Calculated properties

With DFT (PBEsol), we obtain for a germanium-for-tellurium substitution in kotulskite (PdTe) (site fraction 1/16) a density of states N(E) averaged over approximately EF ± 0.4 eV of 0.512 states/eV per atom.
With DFT (PBEsol), we obtain for Au substituting for Zn in ScZr2Rh4Zn (R-3m) (1 in 4) a ΔE_sub of 0.07 eV.
With MS1, we obtain for Mg2Zn2Se3Te (Cm) a hole effective mass mh* harmonically averaged over directions of 0.381 m_e.
Calculations on Ag8Ca3Sr (C2, No. 5) with PET-OMAD-S (machine-learned potential) yield an isotropic aggregate VS of 1.725 km/s and a Debye temperature derived from elastic moduli of 203.2 K.
With hybrid DFT (HSE06), we obtain for an AlAsCa2Ge(010) slab (P21/m, No. 11) (16.9 Å thick film) a computed band gap of 0.98 eV.
With DD-RSH-CAM, we obtain for a neutral vacancy on the strontium sublattice in I6Na2SnSr (R3, No. 146) (supercell size: 40 atoms) a computed widest DOS gap near the Fermi level EF of 2.995 eV, a total spin magnetic moment of the cell of 2 μB and a maximum local spin moment of 0.166 μB.
Calculations on Nb8Pt (I4/mmm, No. 139) with SevenNet-l3i5 (machine-learned potential) yield a single-crystal elastic constant C44 of 6.94 GPa, a Poisson's ratio (Hill) of 0.455, a longitudinal acoustic velocity (polycrystalline average) of 4.686 km/s, an isotropic aggregate VS of 1.341 km/s and a Debye temperature derived from elastic moduli of 173.3 K.
With DFT (PBEsol), we obtain for Li4SiGeS6 (Cm) a mean Ge–neighbor distance (4 nearest neighbors) of 2.261 Å and a mean Si–neighbor distance (4 nearest neighbors) of 2.162 Å.
Calculations on an antimony-for-niobium substitution (7-fold site) in Nb5Te4 (I4/m, No. 87) (site fraction 1/15) with hybrid DFT (HSE06) yield a density of states N(E) averaged over approximately EF ± 0.4 eV of 0.357 states/eV per atom.
With DFT (LDA), we obtain for the (110) surface of Co3CuAl4 (P4/mmm) (10.0 Å film) (remark: doubtful: it includes the strain energy of another functional's geometry) a surface energy γ of 2.26 J/m2.
With hybrid DFT (HSE06), we obtain for a Cu5Ni6Ta(001) slab (P2/m, No. 10) (18.4 Å thick film) a vacuum work function of 4.60 eV.
With DFT (LDA), we obtain for Zn substituting for Mg in MgGa2 (I4/mmm) (1 in 9) a density of states N(E) averaged over approximately EF ± 0.4 eV of 0.382 states/eV per atom.